Calculated properties

titanium nickel boride Ti$_2$NiB$_2$ (Cmmm) / DFT (r2SCAN) / Ni quadrupolar coupling magnitude: 12.5 MHz / highest ν$_{NQR}$(Ni): 6.26 MHz / V$_{zz}$ at the B nucleus: 0.18 ×10²¹ V/m² / EFG asymmetry parameter η at the B site: 0.49 / B quadrupolar coupling magnitude: 0.175 MHz / highest ν$_{NQR}$(B): 0.091 MHz
ClGaO$_2$Sn (P2$_1$/m) / r²SCAN+rVV10 / avg. Bader vol. (Ga): 8.7 Å3 / avg. Bader vol. (Sn): 27.4 Å3 / avg. Bader vol. (O): 13.6 Å3 / avg. Bader vol. (Cl): 35.5 Å3
copper gallium zirconium selenide CuGaZrSe$_3$ (Cmcm) / DFT (r2SCAN) / conduction-band effective mass: 0.64 mₑ
C$_{10}$H$_{14}$N$_8$NiO$_2$ (C2/m) / r²SCAN+rVV10 / effective density of states for holes at T = 300 K: 3.1e+20 cm⁻³ / E(VB) − E(VB−1) in the spin channel of the valence-band maximum: 0.23 eV / splitting between the highest spin-up and highest spin-down valence states: 0.10 eV